trigonal ordered Mg0.5Zn0.5Se in P3m1, No. 156
functional: LDA
electron effective mass: 0.12 m_e

cubic Sr2TiGeO6 in Fm-3m, No. 225
functional: revPBE
remark: doubtful
electron effective mass: 1.70 m_e

α-SnSe in Pnma, No. 62, (100)-plane biaxial strain: +1.2%
functional: GLLB-SC
electron effective mass: 0.19 m_e

orthorhombic ZnGaAlO4 in Imma, No. 74, (001)-plane biaxial strain: +0.5%
functional: GGA-PBEsol
electron effective mass: 0.29 m_e

cubic Tl2LiScF6 in Fm-3m, No. 225, under 6 GPa pressure
functional: r²SCAN
electron effective mass: 0.41 m_e

ScAgF4 in R-3m
functional: GGA-PBE
electron effective mass: 0.66 m_e

PbSrTi2O6 in Amm2, on the lattice of BaSrTi2O6
functional: GGA-PBEsol
electron effective mass: 0.74 m_e

monoclinic ordered Mg0.125Zn0.875O in Cm, No. 8, +2% uniaxial strain parallel to [100]
functional: PBE+D3(BJ)
electron effective mass: 0.19 m_e

monoclinic ordered Ta1.5Nb0.5O5 in Pm, No. 6, +3.6% biaxial (001) strain at constant perpendicular cell length
functional: r²SCAN
electron effective mass: 1.28 m_e

BaSnTi2O6 in P4/mmm
functional: GGA-PBEsol
remark: doubtful
electron effective mass: 0.61 m_e

GaBAs2 in P-4m2
functional: GGA-PBEsol
electron effective mass: 0.24 m_e

hexagonal B2NP in P-6m2, No. 187, under 6 GPa pressure
functional: vdW-DF
electron effective mass: 0.14 m_e